Within LDA, a two-dimensional crystal of BiSb₃Te₆ is found to have a conduction-band effective mass of 0.09 m₀.
Within PBE, chalcopyrite ZnSnP2 (space group I-42d) is found to have a conduction-band effective mass of 0.06 m₀.
BaMgHfZrO6 (space group Pmmm) was studied in PBE, where its conduction-band effective mass equals 0.39 m₀.
Within PBEsol, Sc₃Al₂N₅ (space group #166) (strained +1.5% in shear between [11̄00] and [0001]) (remark: doubtful) is found to have a conduction-band effective mass of 0.32 m₀.
Within PBEsol, BaPbHf2O6 (space group P4/mmm) (remark: doubtful) is found to have a conduction-band effective mass of 0.45 m₀.
Zr₄Pt₃NiGe₄ (space group #160) was studied in SCAN, where its conduction-band effective mass equals 1.32 m₀.
Ba₂ZnTeO₆ (space group #225) was studied in BLYP, where its conduction-band effective mass equals 0.19 m₀.
Within PBEsol, Al2Ga2SiO8 (space group C2/m) (-0.8% uniaxial strain along [100]) is found to have a conduction-band effective mass of 0.38 m₀.
ZnCd₂WN₄ (space group #7) (-0.75% (001) biaxial strain) was studied in GLLB-SC, where its conduction-band effective mass equals 0.70 m₀.
When SnO2 (P42/mnm) is measured, the electron mass is 0.3 m_e (density-of-states). Within vdW-DF-cx, SnO₂ (tin dioxide) (space group #87) is found to have a conduction-band effective mass of 0.28 m₀.
Within PBEsol, a sheet of PtSe2 is found to have a conduction-band effective mass of 0.27 m₀.
In₂GeSiO₇ (space group #8) was studied in PBEsol, where its conduction-band effective mass equals 0.30 m₀.
Within PBE, HgZnS₂ (space group #3) ([001] axis strained by +2.4%, remaining dimensions unchanged) is found to have a conduction-band effective mass of 0.12 m₀.
LiLa₄AuO₈ (space group #65) was studied in vdW-DF-cx, where its conduction-band effective mass equals 0.58 m₀.
GaAlN2 (space group Cm) was studied in PBE, where its conduction-band effective mass equals 0.23 m₀.
KBiHf2O6 (space group Amm2) (+2.4% biaxial strain in the (001) plane, other dimensions held) was studied in PBE (remark: doubtful), where its conduction-band effective mass equals 1.19 m₀.